Calculated properties

formula; space group; case; theory; remark; result
tetragonal Ni9SiSb2; P4/mmm; -; DFT (r2SCAN); -; magnetic moment 0.0 μB/atom
VSbO5; C2/c; -; hybrid DFT (HSE06); -; magnetic moment 0.0 μB/atom
HfNb3; Fm-3m; -; DFT (r2SCAN); -; "ρ_calc 10.06 g/cm^3; ΔE vs. competing phases 83 meV atom⁻¹; D(E_F) 1.71 per eV per atom"
tetragonal In4GeSb2Te; I-42m; -; DFT (r2SCAN); -; "modulus of rigidity (G) 21 GPa; tensile modulus 55 GPa"
tetragonal Rb2K5O2Br3; I4/mmm; -; diffusion Monte Carlo on cohesion (with LDA's fixed nodes); -; cohesive energy E_coh from diffusion quantum Monte Carlo 2.91 eV per atom
monoclinic Ag6Al; C2/m; -; derived from r2SCAN and from the RPA on the volume (on r2SCAN's orbitals); -; relative shrinkage in the random-phase approximation (RPA) 0.8 %
monoclinic CrBrCl2; C2/m; -; hybrid DFT (HSE06); -; theoretical E_g (direct) 3.49 eV
hexagonal V2InC; P6_3/mmc; -; DFT (r2SCAN); -; enthalpy of formation -0.4 eV per atom
Mn2RhPb; I-4m2; -; DFT (r2SCAN); -; "modulus of rigidity (G) 44 GPa; tensile modulus 117 GPa"
monoclinic FeSiB; C2/m; -; r2SCAN+DMFT at 600 K with a fixed double counting, paramagnetic; -; "E_g (DMFT, paramagnetic) 0.0 eV; maximum instantaneous local moment along a single axis (DMFT) 1.66 μB; max. long-lived local moment m_z (DMFT, PM phase) 0.45 μB"
Fe3Pd4; C2/m; -; DFT (r2SCAN); -; "ρ_calc 10.09 g/cm^3; ΔE vs. competing phases 35 meV atom⁻¹; cohesive energy E_c 4.45 eV per atom; D(E_F) 0.53 per eV per atom"
orthorhombic Zr3Zn11(130) slab; Immm; -; DFT (r2SCAN); -; surface energy σ 1.5 J/m^2
monoclinic Mg2TeO5(11-2) slab; C2/c; -; DFT (r2SCAN); -; surface energy σ 1.2 J/m^2
orthorhombic magnesium metaborate; Pbcn; -; hybrid DFT (HSE06); -; theoretical E_g (direct) 7.38 eV
CaY6S8; Fm-3m; (100) surface; DFT (r2SCAN); -; surface energy σ 0.6 J/m^2
Fe2MnGa; Immm; -; DFT (r2SCAN); the magnetic order is undecided; "max. atomic moment 3.32 μB; saturation magnetisation μ_0M_s 1.92 T; absolute DOS spin polarization at E_F 41 %; energy by which FM order is favored over the best competing order 1 meV per magnetic atom"